Computed values

At the HSE06 hybrid DFT level, the (1 0 0) surface plane of ordered HgS0.6Se0.4 (C2) (film thickness 18.9 Å) shows a computed band gap E_g of 1.08 eV.
According to DFT (PBEsol), Au1 Ni2 Sb2 Sn2 (R-3m) has an electronic density of states near the Fermi level (within about 0.2 eV) of 0.498 states/eV per atom.
At the vdW-DF3-opt2 level, a Pt dopant on a Pd site in Pd2 Sc1 Zn3 (P6/mmm) (8.33% Pt doping) shows an electronic density of states near the Fermi level (within about 0.4 eV) of 0.543 states/eV per atom.
According to optB88-vdW, a free-standing 2D crystal of ordered Hf0.5Zr0.5SSe (C2/m) (2-layer) (remark: doubtful: the result may have an error that comes from the set-up or the analysis) has a m_e* of 0.44 m_0.
According to DFT (PBEsol), Ba4 Ca1 O12 Ta3 (Im-3m) has a B_0 of 155 GPa.
According to r2SCAN meta-GGA, neutral Pt on the B site in B2 C1 Ca1 Pt2 (I4/mmm) (supercell size: 30 atoms) has an average outward displacement of the defect's nearest neighbors of 0.679 Å and a maximum displacement of a host atom from its unrelaxed position of 0.679 Å.
According to GFN1-xTB (tight binding), Ge1 Si5 (P2/c) has a computed width of the largest electronic gap close to E_F of 0.329 eV and a computed occupied-unoccupied gap of 0.329 eV.
According to r2SCAN meta-GGA, the (010) surface of Sn6AsTe3S2 (C2/m) (12.7 Å film) has a work function of 4.64 eV.
According to r2SCAN meta-GGA, Ca3V2O8 (C2/m) has a m_e* of 2.11 m_0.
According to SevenNet-0 (machine-learned potential), Ni1 Pd1 Pt5 Sn1 (Pmmm) has a mean atomic volume of 15.7 Å3/atom.
According to HISS, a neutral Ti vacancy in CaTi2Ga4 (I4/mmm) (28-atom cell) has an electronic density of states near the Fermi level (within about 0.4 eV) of 0.468 states/eV per atom.
At the DFT (PBEsol) level, the (001) surface of BaTiO3 (C2/m) (12.1 Å film) shows a CBM depth below vacuum of 2.90 eV. Experiment gives BaTiO3 (phase not stated) an electron affinity of 3.82 eV (conduction band minimum relative to vacuum).
At the DFT (PBEsol) level, Fe2CoPd (P4/mmm) shows an electronic density of states near the Fermi level (within about 0.4 eV) of 0.838 states/eV per atom, a spin polarisation near the Fermi level of -61.32 %, a Voigt–Reuss–Hill shear modulus of 87.25 GPa, an E_VRH of 228.8 GPa, a c11 of 305.1 GPa and a c12 of 111.2 GPa.
At the HSE06 hybrid DFT level, the (010) surface of Hf3BSe3 (P21/m) (5.3 Å film) shows a work function of 4.25 eV.
At the HSE06 hybrid DFT level, strontium thioindate (I422) shows a computed band gap E_g of 3.33 eV.
According to DFT (PBEsol), the (10-10) surface of AuIn (P63/mmc) (3.7 Å film) (remark: doubtful) has an electronic density of states near the Fermi level (within about 0.2 eV) of 0.448 states/eV per atom.
At the HISS level, a neutral Zn vacancy (next to 2 Mg, 1 Ni and 9 Zn) in MgNiZn11 (P-1) (26-atom cell) shows an electronic density of states near the Fermi level (within about 0.4 eV) of 0.232 states/eV per atom.
According to rev-vdW-DF2, Cr3 Hf2 Si1 (P63/mmc) has an electronic density of states near the Fermi level (within about 0.4 eV) of 0.928 states/eV per atom.
At the r2SCAN meta-GGA level, the (1 0 0) surface plane of B2 Co2 Hf1 (I4/mmm) (film thickness 3.4 Å) shows a work function of 4.27 eV.
According to PET-OMat-S (machine-learned potential), ordered Ga1.5Al0.5NP (R3m) has a Voigt–Reuss–Hill shear modulus of 56.89 GPa, an E_VRH of 143.2 GPa, a c11 of 168.6 GPa, a c12 of 51.06 GPa, a c13 of 58.33 GPa and a c33 of 227.8 GPa.
According to vdW-DF-C09, the (1 1 0) surface plane of Bi1 Li1 (P4/mmm) (film thickness 16.5 Å) has a work function of 3.67 eV.
According to PET-OMat-S (machine-learned potential), the neutral Sn vacancy in S4 Se4 Sn3 W1 (R3m) (48-atom supercell, referenced to the pure elements) has a formation energy of 2.31 eV.
According to rSCAN, Pb3 Si2 Zn1 (Pn-3m) (remark: doubtful: it includes the strain energy of another functional's geometry) has an alloy formation enthalpy from the Fm-3m parent compounds Zn2Si and Pb2Si of 151.1 meV per atom.
At the r2SCAN meta-GGA level, a neutral Mg-on-Ag antisite in MgY2Ag (Fm-3m) (32-atom cell) shows an average outward displacement of the defect's nearest neighbors of 0.066 Å and a maximum displacement of a host atom from its unrelaxed position of 0.068 Å.